First-principles data

At the DFT (r2SCAN) level, AuPb2 [I4/mcm, #140] shows an intensity reflection coefficient at 450 nm of 69 %, an intensity reflection coefficient at 550 nm of 69 %, an intensity reflection coefficient at 633 nm of 66 % and an intensity reflection coefficient at 650 nm of 66 %.